| compound | space group | system | functional | remark | result |
|---|---|---|---|---|---|
| VSi2 | P6222 | H trapped at a vacancy of V, H next to 1 V and 2 Si | r2SCAN+rVV10 on rescaled r2SCAN geometries | not checked against measurements | binding energy of interstitial hydrogen to the vacancy excluding ZPE (positive for attraction) 0.46 eV; trapping energy of interstitial hydrogen at the vacancy (positive if trapping is favourable, including r2SCAN zero-point energy) 0.50 eV |
| OH-terminated amorphous SiO$_2$ (4.1 OH nm⁻²) | - | reaction O-H* + Hf(NO3)4 → O-Hf(NO3)3* + HNO3 at a full inhibitor layer of (dimethylamino)trimethylsilane (bound by SiMe3(NMe2) + H* → SiC3H9* + C2H7N; 2.8 per nm²), surface cell area 1.45 nm² | r2SCAN+rVV10 | one patch of a glass that a learned potential made; the slab has a lower form | q$_B$(reacting H, TS) from Bader charge analysis 0.63 e; q$_B$(reacting Hf, TS) from Bader charge analysis 2.72 e |
| an isolated pair of neutral Mn and Te atoms | - | lowest electronic state found, relative to the separate atoms | scalar-relativistic PBE0 | not checked against measurements | E$_{int}$ at R = 0.3 Å 8208.4 eV; E$_{int}$ at R = 0.35 Å 5545.8 eV; E$_{int}$ at R = 0.4 Å 3889.6 eV; E$_{int}$ at R = 0.45 Å 2813.7 eV; E$_{int}$ at R = 0.5 Å 2045.1 eV; E$_{int}$ at R = 0.6 Å 1098.4 eV |
| tetragonal pentamolybdenum trisilicide | - | single-crystalline, specularity parameter p = 0, average over crystal orientations | r2SCAN with spin–orbit coupling + a Boltzmann size-effect model | not checked against measurements; its bulk resistivity comes from a calculation that missed its lab check | 295 K resistivity of a square nanowire, 5 nm × 5 nm cross-section 75.8 μΩ-cm; 295 K resistivity of a square nanowire, 10 nm × 10 nm cross-section 59.3 μΩ-cm; 295 K resistivity of a square nanowire, 20 nm × 20 nm cross-section 51.3 μΩ-cm; 295 K resistivity of a square nanowire, 50 nm × 50 nm cross-section 46.9 μΩ-cm |
| InP (space group F-43m) doped with 7.3×10²⁰ cm⁻³ Se occupying 3.7% of the P sublattice | - | periodic dopant array, charge state q = 0, cell fixed to the undoped r2SCAN+rVV10 lattice, no SOC | HSE06 on r2SCAN geometries | not checked against measurements | band velocity at the Fermi surface normalized to the undoped band's (corrected for the dopant array's band folding) 0.99; retained spectral weight (unfolded band, Fermi surface) 96 %; Se character of the band at the Fermi surface 4.0 %; fraction of the band on the replaced host atom prior to doping, at the Fermi surface 1.5 % |
| otherwise clean pseudomorphic Si$_{0.5}$Ge$_{0.5}$(001)-2×1 on Si (−2.0% in-plane strain) | - | reaction Cl* + H* → HCl(g) (recombinative desorption) at neighbouring atoms of two dimers in one row (Si-Cl and Ge-H), 2.36 nm² supercell | transition-state theory on HSE06-D3(BJ)//r2SCAN+rVV10 | r2SCAN+rVV10 missed its lab check on barriers; one random arrangement of the alloy; the products lie above the transition state; the saddle may be that of another motion | common logarithm of the reaction rate constant over the barrier (s⁻¹) at T = 400 °C 0.7; common logarithm of the reaction rate constant over the barrier (s⁻¹) at T = 600 °C 3.7; common logarithm of the reaction rate constant over the barrier (s⁻¹) at T = 800 °C 5.6; common logarithm of the reaction rate constant over the barrier (s⁻¹) at T = 1000 °C 6.8 |
| slab model of the orthorhombic Pca21 Hf$_{0.5}$Zr$_{0.5}$O$_2$ (111) surface (free-standing, 3 cation layers) | - | polar axis along c, alternating Hf and Zr planes, 4 H$_2$O adsorbed on each surface and 1 H⁺ transferred from the positive to the negative surface per 45 Å² cell | r2SCAN+rVV10 | not checked against measurements | average Bader charge per cation in cation layer 1 from the P+ surface 2.67 e; average Bader charge per cation in cation layer 2 from the P+ surface 2.67 e; average Bader charge per cation in cation layer 3 from the P+ surface 2.67 e |
| OH-terminated amorphous HfO$_2$ (6.7 OH nm⁻²) | - | reaction [C2H5O]* + HfI4 → I* + [C2H5O]HfI3 at a full inhibitor layer of ethanol (bound by EtOH + OH* → C2H5O* + H2O; 5.9 per nm²), 1.19 nm² supercell, gas pressure 10 Pa | transition-state theory on HSE06-D3(BJ)//r2SCAN+rVV10 | not checked against measurements; in the adsorbed product the ligand only bridges to the surface; one patch of a glass that a learned potential made; other bonds change too; with estimated vibrations | common logarithm of k$_{des}$ in s⁻¹ for the volatile product at 250 °C 10.7 |
| sapphire (aluminum oxide) | - | Br dopant on an O site, total spin moment of 0 μB in the +5 charge state and 1 μB in the +4 charge state | r2SCAN meta-GGA | it has rearranged away from the named sites; one charge is never the lowest (negative U); an unsure charge correction; such energies were too low in their lab check | E$_{em}$^vert (e⁻ capture, initial q = +5) 4.80 eV; E$_{opt}$ (vertical), hole photoionization to the valence band from charge +5 2.35 eV |
| gaseous PN | - | name: phosphorus mononitride | ωB97M-V//ωB97X-D3(BJ) | not checked against measurements | adiabatic ionization energy (AIE) 11.86 eV; vertical electron affinity 0.03 eV; adiabatic EA 0.13 eV; vertical detachment energy of the anion 0.23 eV |
| the reaction CH3OH* → CH3* + OH* on Ru(0001) precovered with 1.9 (EtCp) per nm² | - | 1.59 nm² cell | RPBE//rev-vdW-DF2 | a structure isn't fully relaxed | energy barrier for the surface reaction from the adsorbed initial state 1.83 eV; reverse barrier height, E$_b$,rev, from products at infinite separation on the surface 1.90 eV; transition-state energy relative to the gas-phase reactant 1.85 eV |
| free-standing wurtzite (P6_3mc) AlN(0001) slab with 7 cation layers | - | clean surface | r2SCAN+rVV10 | not checked against measurements; it may have no barrier to the lower form; only metastable | projection of the mid-slab polar displacement onto its bulk direction, normalized by the bulk magnitude 86 %; size of the in-plane polar shift between the cation and anion sublattices in the middle of the film 0.000 Å; mid-film polar displacement δ$_z$ (cations relative to anions, z toward the positive face) 0.508 Å |
| wet-chemical Si-H bond oxidation by aqueous PAA (peracetic acid) in a Si(SiH$_3$)(OH)$_2$-H cluster representing silicon | - | +3 explicit H2O, 1 M etchant, 1-step oxidation, alternative to the lowest route found | PBE0-D3(BJ)/SMD//B3LYP-D4 | this method missed its lab check | ΔG‡ at 25 °C (maximum rise in G from the reactants or any prior minimum) 92.6 kJ mol⁻¹ |
| layered hexagonal ZnO alloyed with Cd (8.33% of the cation sublattice), flat layers imposed | - | no applied stress, one SQS realization with cell contents Zn$_{44}$Cd$_4$O$_{48}$ | r2SCAN+rVV10 | - | average effective coordination number of Zn 4.4; d$_{mean}$(Zn), bond length 2.026 Å; average effective coordination number of Cd 4.8; d$_{mean}$(Cd), bond length 2.212 Å; average effective coordination number of O 4.3; d$_{mean}$(O), bond length 2.036 Å |
| reaction NbCp(CO)2* → Nb(CO)2* + (Cp)* on Si-terminated NbSi2(10-12) | - | - | RPBE//rev-vdW-DF2 | this method puts whole depositions too far uphill | Δ$_r$E for separately adsorbed species 0.52 eV |
| wurtzite Al0.83Sc0.17N with La on 12.5% of the cation sites | - | stress-free, one quasi-random Al34Sc8La6N48 cell | GGA-PBEsol | the same calculation in r2SCAN+rVV10 missed its lab check | k_t² 13.7 % |
| ScNi$_2$Si$_2$ | I4/mmm | monocrystalline with (111) top facet, current flow along [1$\bar{1}$0], zero surface specularity | r2SCAN + a Boltzmann size-effect model | not checked against measurements; its bulk resistivity comes from a calculation that missed its lab check | 295 K resistivity of a square nanowire, 5 nm × 5 nm cross-section 40.7 μΩ-cm; 295 K resistivity of a square nanowire, 10 nm × 10 nm cross-section 31.1 μΩ-cm; 295 K resistivity of a square nanowire, 20 nm × 20 nm cross-section 25.9 μΩ-cm |
| amorphous phase of In-Ga-Zn-O with 1:3:2 cation stoichiometry | - | Ga atom (bonded to 5 O; 3.69 Å from the defect) at an O vacancy holding one H (charge +1; as H on metal; the missing O was bonded to 1 In, 1 Ga and 1 Zn; nearest metals Zn at 1.7 Å, Ga at 2.0 Å, In at 2.6 Å, Ga at 3.1 Å and Ga at 3.2 Å) | r2SCAN meta-GGA | not checked against measurements; a learned potential made the glass; without the cell's charged background, about 0.2 eV higher per unit of positive charge; with the core hole its sign may differ | initial-state Ga 1s core-level binding energy shift relative to the Ga average in the defect-free film 0.25 eV; initial-state Ga 1s core-level shift (CLS) from the same atom's binding energy in the pristine structure 0.29 eV |
| gas-phase ligand exchange between Rh(CH$_2$CHCH$_2$)(CO)$_2$ and BH$_3$ to form RhH(CO)$_2$ and BH$_2$CH$_2$CHCH$_2$ | - | - | PBE0-D3(BJ)//ωB97X-D3(BJ) | not checked against measurements | 298 K enthalpy of the transition structure for elementary step 2 of 2 on the singlet PES relative to infinitely separated reactants -31.9 kJ mol⁻¹ |
| elementary step CH$_3$NC* + O* → CH$_2$NC* + OH* on W(110) | - | - | RPBE//rev-vdW-DF2 | not checked against measurements | Δ$_r$E for separately adsorbed species 1.44 eV |
| O-covered fcc Cu(111), 4.5 O atoms nm⁻², random deposition followed by annealing | - | 2-sample average, 89 Å² lateral cell | LAK + Boltzmann transport | the same calculation in r2SCAN missed its lab check | surface diffuseness 1 − p (0 = fully specular) 0.755; Δρ·d per surface, thick-film limit 8.86 μΩ cm nm |
| amorphous indium zinc oxide with an atomic In:Zn ratio of 1:3 | - | O atom (bonded to 1 In and 3 Zn; 2.97 Å from the defect) at interstitial H (charge +1; as a hydroxyl; nearest metals Zn at 2.3 Å, Zn at 2.4 Å, Zn at 2.4 Å, Zn at 2.6 Å and Zn at 2.6 Å) | r2SCAN meta-GGA | such values missed their lab check; a learned potential made the glass | ¹⁷O quadrupolar coupling constant C_Q 3.41 MHz; quadrupole asymmetry parameter η 0.70 |
| a shorted capacitor of polar (Pca21) Hf0.5Zr0.5O2 (001) between Ti-ended TiN(111) electrodes | - | 8 cation planes thick, ordered alloy, rock-salt TiN strained to fit the film, abrupt single-domain model, polarization counted from cubic fluorite, with 1 O added for each outermost cation at its top interface, polarized toward the top interface, planes counted from the interface that the polarization points away from | r2SCAN+rVV10 | not checked against measurements | layer-averaged cation Bader charge (cation layer 7) 2.65 e; layer-averaged cation Bader charge (cation layer 8) 2.56 e |
| silicon | P6$_3$/mmc | substitutional Tl on the Si site at the I3 (T2) (0001) stacking fault, charge q = -1, vs. the same site in the bulk crystal | PBEsol on rescaled r2SCAN geometries (VASP) | not checked against measurements | site energy at 1.2 Å from the fault center (hexagonal stacking) 0.012 eV; segregation energy in a cubic-stacked layer 2.0 Å from the fault centre 0.071 eV |